Simulation summary

wolframite-type ScTaO4 (P2/c)
functional: SevenNet-0 (machine-learned potential)
ΔE_f: -3.24 eV per atom

La4Hf2ZrO12 (R-3)
functional: MACE-MPA-0 (machine-learned potential)
ΔE_f: -3.65 eV per atom

Ti3CrN4 (C2/m)
functional: r2SCAN meta-GGA
remark: doubtful: it includes the strain energy of another functional's geometry
ΔE_f: -1.62 eV per atom

InVC2 (R3m)
functional: GGA-PBEsol
ΔE_f: 0.67 eV per atom

rhombohedral Sn3TiO8 (R-3)
functional: MACE-MPA-0 (machine-learned potential)
ΔE_f: -2.04 eV per atom

hexagonal Ga3PAs2 (P6_3mc)
functional: PET-OMat-S+D3(BJ) (machine-learned potential)
ΔE_f: -0.31 eV per atom

monoclinic PbSn2GeSi4O16 (Cm)
functional: GGA-PBE
remark: doubtful: it includes the strain energy of another functional's geometry
ΔE_f: -1.83 eV per atom

chalcopyrite AlAgSe2
functional: PBE+D3(BJ)
ΔE_f: -0.54 eV per atom